Calculated properties

Mn2ZnAl [No. 123] | PBEsol | elastic stiffness coefficient c12 46.10 GPa | elastic stiffness coefficient c13 108.6 GPa | elastic stiffness coefficient c33 159.3 GPa | elastic stiffness coefficient c44 126.0 GPa | largest local spin magnetic moment μ_spin 2.528 μ_B